formula & space group & system & theory & remark & result \\
\hline
alpha-quartz O$_2$Si & P3$_2$21 & Au$_{Si}$, M$_{tot}$ = 0 μ_B at q = -1, M$_{tot}$ = 1 μ_B at q = -2 & r2SCAN & - & generalised configuration coordinate offset ΔQ between the -1 and -2 charge states 17.25 amu^½ Å; largest atom displacement on changing charge state, -1/-2 1.53 angstrom \\
C vacancy near the interface of SiO2 on 4H-SiC(11-20) & - & in 4H-SiC, 3.8 Å from interface 2, site coordinated by 4 Si & HSE06 & one site in one model; includes a wider rearrangement of the stack; this method missed its lab check; includes rebonding & mass-weighted structural difference between the equilibrium geometries in charge states +2 and 0 10.5 amu^½ Å \\
diamond-cubic Ge & Fd-3m & N on Ge's site next to Si on Ge's site, net spin 1 μB at charge 0 and 0 μB at charge -1 & HISS & - & generalised configuration coordinate offset ΔQ between the 0 and -1 charge states 3.66 amu^½ Å; largest atom displacement on changing charge state, 0/-1 0.33 angstrom \\
Si & - & As$_{Si}$-Vac$_{Si}$, M$_{tot}$ = 0 μ_B at q = +1, M$_{tot}$ = 1 μ_B at q = 0 & HSE06 & - & generalised configuration coordinate offset ΔQ between the +1 and 0 charge states 1.73 amu^½ Å; largest atom displacement on changing charge state, +1/0 0.23 angstrom \\